Computed values

gaseous Pt(CO)2(PH3) (name: dicarbonyl(phosphine)platinum) was studied in binary-encounter-Bethe (BEB) theory on G0W0 levels//ωB97X-D3(BJ) (remark: not checked against measurements), where its rate coefficient for ionization by electron impact (Maxwell–Boltzmann distribution, k_BT_e = 2 eV) equals 8.4e-16 m³/s, its rate coefficient for ionization by electron impact (Maxwell–Boltzmann distribution, k_BT_e = 3 eV) equals 5.4e-15 m³/s, its rate coefficient for ionization by electron impact (Maxwell–Boltzmann distribution, k_BT_e = 5 eV) equals 2.9e-14 m³/s and its rate coefficient for ionization by electron impact (Maxwell–Boltzmann distribution, k_BT_e = 10 eV) equals 1.4e-13 m³/s.